Simulation summary

Formula  Space group  Case  Theory  max. atomic spin moment ms [Bohr magnetons]
GdTe₃  Cmcm  isolated sheet, 1 layer  rVV10  6.981